First-principles data

Q: What does derived from diffusion Monte Carlo on cohesion (with LDA's fixed nodes) and from the RPA on formation and cohesion (on r2SCAN's orbitals) give for Mg$_3$SeS$_2$ (Cc, monoclinic)?
A: The shortfall of the RPA's cohesive energy is 0.18 eV per atom.

Task: estimate the derived from diffusion Monte Carlo on cohesion (with LDA's fixed nodes) and from the RPA on formation and cohesion (on r2SCAN's orbitals) result for Ba$_2$OTe (P4/nmm, tetragonal).
Answer: shortfall of the RPA's cohesive energy 0.12 eV per atom